DFT results

We ran TASK on a V_Ge center in the near-interface region of SiO₂-on-Si₀.₇₅Ge₀.₂₅(110) with Si₀.₇₅Ge₀.₂₅ strained in plane to Si (at a depth of 2.9 Å in the Si₀.₇₅Ge₀.₂₅ from interface 1, with 1 Ge + 3 Si as nearest neighbors) (remark: one site in one model; not converged with the cell's size; the same calculation in HSE06 missed its lab check) and found that its (0/-1) charge transition level above the VBM of Si₀.₇₅Ge₀.₂₅ is 0.38 eV.